BEEF-vdW gives the Sc-Ti-Rh compound ScTiRh (P4/nmm, No. 129) an electronic density of states near the Fermi level (within about 0.4 eV) of 1.072 states/eV per atom.